First-principles data

Task: estimate the r²SCAN+rVV10 result for polar orthorhombic (Pca21) Hf0.5Zr0.5O2 with Mg on 3.12% of the cation sites and compensating vacancies on 1.56% of the O sites ((111) film at -1% biaxial strain, one quasi-random Zr16Hf15MgO63 cell, uniform polarization reversal through the tetragonal structure) (remark: this method missed its lab check; real films switch at far lower fields).
Answer: intrinsic coercive field from the maximum slope of the switching path, forward 11.4 MV/cm and backward-switching intrinsic Ec, from the steepest gradient of the energy–polarization path 10.5 MV/cm